Simulation summary

SnGe2O6 in C2 by GGA-PBEsol -> mixing enthalpy with respect to P3221 GeO2 and P3221 SnO2 -6.860 meV per atom